Calculated properties

α-cristobalite SiO2(101) with 4.9 single silanols per nm², band of the O-H stretch of OH bonded to Si (the higher in wavenumber of 2 such; one mode per cell) at the reacting site after the step O-Hf(C5H5)(NMe2)2* → O-HfH(C5H5)(NMe2)* + MeN=CH2 (earlier: HfCp(NMe2)3 binds at O-H and loses NMe2 as HNMe2), 1.6 nm² cell; r2SCAN+rVV10 (remark: the product may have lower forms); average length of the stretching bonds: 0.974 Å; Cartesian force constant of the bonded pair projected onto the bond axis: 43.2 eV/Å²
a-InGaZnO4, 24 In atoms, defect-free, melt-quenched sample 3; r²SCAN (remark: not checked against measurements; a learned potential made the glass); std dev of initial-state ΔBE(In 1s) over atomic sites: 0.21 eV; most negative deviation of the initial-state indium 1s binding energy from its mean: -0.50 eV; largest upward shift of the In 1s core-level binding energy from its site-averaged value (initial-state model): 0.42 eV
B2H6 adsorbed on hydroxylated monoclinic HfO2(-111), with 2.3 terminal OH, 2.3 bridging OH and 2.3 H2O per nm², coverage 0.76 per nm², intact; ωB97M-V//r2SCAN+rVV10 (remark: not checked against measurements); Ead (negative values indicate attraction to the surface): -0.48 eV